According to r2SCAN, RuAl on ZnS(001) has a specific interface energy γi of 0.73 J m-2. At the r2SCAN with HSE06 band edges level, the amorphous ZrO₂/Be interface (remark: a learned potential made the glass; doubtful) shows a ΦBp of 4.203 eV. According to r2SCAN+rVV10 with HSE06 band edges, a film of Pm3̄m RbCaF₃(110) on F4̄3m GaSb(110) has a VBM of RbCaF₃ relative to GaSb of -6.02 eV and a CBM of RbCaF₃ relative to GaSb of 2.08 eV. According to r2SCAN+rVV10 with HSE06 band edges, a film of Pnma SrV₂O₆(100) on P3̄m1 HfS₂(0001) has a VBM of SrV₂O₆ relative to HfS₂ of -3.38 eV and a CBM of SrV₂O₆ relative to HfS₂ of -1.02 eV. At the r2SCAN level, TaSi2 on Si(001), with segregated W shows a specific interface energy γi of 1.44 J m-2. At the r2SCAN with HSE06 band edges level, Si(111) with a WRh₃ overlayer (remark: this method failed its lab check) shows a ΦBn of 0.63 eV and a ΦBp of 0.49 eV. At the r2SCAN+rVV10 with HSE06 band edges level, the Ni(111)–SiO₂(001) (α-cristobalite type) interface shows a ΦBn of 3.40 eV. In experiments on Ni on SiO2 (amorphous), the Schottky barrier for electrons is 3.6 eV (film, relative to Al barrier set at 3.2 eV, MOS flat-band voltage). According to r2SCAN+rVV10 with HSE06 band edges, a film of P4̄m2 AlInAs₂(100) [zincblende (110)] on F4̄3m GaAs(110) (remark: not checked against measurements) has a VBM of AlInAs₂ relative to GaAs of -0.14 eV and a CBM of AlInAs₂ relative to GaAs of -0.05 eV. At the r2SCAN+rVV10 with HSE06 band edges level, WSeS on GaSe (remark: this method failed a lab check: barrier for holes) shows a VBM of GaSe relative to WSeS of -0.445 eV. According to a dielectric-dependent hybrid + SOC, β-Al0.75Ga1.25O3/β-Ga2O3 on β-Al0.25Ga1.75O3(−201) (remark: this method failed a lab check: barrier for holes) has a VBM of β-Al₀.₇₅Ga₁.₂₅O₃ relative to β-Ga₂O₃ of -0.113 eV. According to a dielectric-dependent hybrid + SOC, the junction between β-AlGaO₃ and β-(AlₓGa₁₋ₓ)₂O₃ (x = 0.625) grown on β-Ga₂O₃(010) has a CBM of β-Al₁.₂₅Ga₀.₇₅O₃ relative to β-AlGaO₃ of 0.187 eV, a calculated band gap of β-AlGaO₃ of 6.116 eV and a calculated band gap of β-Al₁.₂₅Ga₀.₇₅O₃ of 6.367 eV. According to r2SCAN, Ni3Si on Si(111), with segregated N has a specific interface energy γi of 0.38 J m-2. At the r2SCAN with HSE06 band edges level, InAs(100) with a Pb overlayer (remark: this method failed a lab check: a barrier's change between two contacts on one III–V crystal; this method failed a lab check: a barrier's change between two nitrides or other such compounds on Si or Ge) shows a ΦBn of -0.17 eV and a ΦBp of 0.42 eV. According to HSE06, As_Si at the MoSi₂(110)/Si(111) interface (1.95×10¹⁴ atoms/cm²) (remark: the contact is strongly strained; an idealized interface; the same calculation in r2SCAN failed its lab check) has an energy change on moving the impurity from bulk silicon to the interface of -0.61 eV, an E_seg (relative to bulk MoSi₂) of -1.14 eV and a partition energy ΔE_part (MoSi₂ − Si) of 0.53 eV. At the r2SCAN level, Rh3Ru on amorphous HfO2 (remark: a learned potential made the glass) shows a vacuum WF of the gate electrode with the dielectric removed of 4.723 eV and a work per unit area to separate the interface without relaxation of 1.664 J m-2. At the r2SCAN+rVV10 with HSE06 band edges level, Fm3̄m Au(100)/Fm3̄m CrN(100) (remark: this method failed a lab check: a barrier's change between two metals on one substrate) shows a ΦBn of 0.51 eV and a ΦBp of 1.11 eV. According to r2SCAN+rVV10 with HSE06 band edges, P6/mmm YB₂(112̄0)/R3̄m RbLaO₂(101̄4) (remark: this method failed a lab check: a barrier's change between two metals on one substrate) has a ΦBn of 1.06 eV and a ΦBp of 3.68 eV. According to r2SCAN+rVV10, Fddd Sc2Te3(001) on F-43m ZnTe(110) has an interfacial work of separation of 0.79 J m-2, a minimum distance across the interface d_min of 2.64 Å and an interface dipole potential step ΔV of -0.11 eV. According to r2SCAN with HSE06 band edges, 6H-SiC(0001) with a PtSn₄ overlayer (remark: this method failed its lab check) has a ΦBn of 1.15 eV and a ΦBp of 1.76 eV. According to r2SCAN+rVV10, the F4̄3m AlAs(111)A/R3̄m CdCl₂(0001) interface has an interfacial work of separation of 0.28 J m-2, a minimum distance across the interface d_min of 3.03 Å and an interface dipole potential step ΔV of 0.25 eV. At the r2SCAN+rVV10 level, the P4̄m2 Si₃Ge(112) [diamond structure (110)]/R3̄m RbLaSe₂(101̄4) interface shows an interfacial work of separation of 0.70 J m-2, a minimum distance across the interface d_min of 2.36 Å and an interface dipole potential step ΔV of 1.72 eV. According to r2SCAN+rVV10, the Pnma GeSe(100)/I4/mmm Li₂CN₂(101) interface has an interfacial work of separation of 0.35 J m-2, a minimum distance across the interface d_min of 2.86 Å and an interface dipole potential step ΔV of 0.43 eV. At the r2SCAN+rVV10 with HSE06 band edges level, the La(001)–fluorite-type CeO₂(111) interface shows a ΦBn of 0.59 eV. At the r2SCAN+rVV10 level, the R3̄m CaCN₂(011̄2)/Fm3̄m CaF₂(110) interface shows an interfacial work of separation of 1.17 J m-2, a minimum distance across the interface d_min of 2.46 Å and an interface dipole potential step ΔV of 1.24 eV. According to r2SCAN+rVV10 with HSE06 band edges, I4₁/amd Sn(100)/R3̄m CdCN₂(011̄2) (remark: this method failed a lab check: a barrier's change between two metals on one substrate) has a ΦBn of 2.09 eV and a ΦBp of 1.51 eV. According to r2SCAN+rVV10 with HSE06 band edges, RuAl(110) on SiO2(0001) (quartz structure) has a ΦBn of 2.53 eV. According to r2SCAN+rVV10, P63/mmc Ru(10-11) on P4/mbm Mo3B2(110) has an interfacial work of separation of 6.22 J m-2, a minimum distance across the interface d_min of 2.47 Å and a CPD of 0.12 eV. At the HSE06 level, the C-on-Sb substitutional defect at the interface of InAs on (001)-oriented GaSb (1.33×10¹⁴ atoms/cm²) shows an energy for Sb-site substitution in the GaSb interior with respect to the main interfacial site of 0.08 eV, an energy relative to the main interface site (Sb site, third atomic layer of GaSb) of 0.07 eV and an energy on the Sb site in the first atomic layer of GaSb relative to the main interface site of 0.00 eV. According to r2SCAN, TiRe on GaN(0001) has a specific interface energy γi of 1.14 J m-2. At the r2SCAN+rVV10 with HSE06 band edges level, a film of 6H SiC(0001)B on P3̄m1 SrMg₂N₂(0001) shows a VBM of SiC relative to SrMg₂N₂ of -0.91 eV and a CBM of SiC relative to SrMg₂N₂ of -0.94 eV. At the r2SCAN+rVV10 level, Cr(110) on La2O3(0001) (A-type sesquioxide structure) (remark: this method failed a lab check: a work of adhesion's change between two substrates) shows an interfacial work of separation of 1.70 J m-2, a work of adhesion (capped at twice the metal surface energy) of 1.70 J m-2 and an angle of contact of 117 °. According to r2SCAN+rVV10, the Cmc2₁ Bi₂SiO₅(110)/Pnnm PtO₂(010) interface has an interfacial work of separation of 1.03 J m-2, a minimum distance across the interface d_min of 2.00 Å and an interface dipole potential step ΔV of -2.40 eV.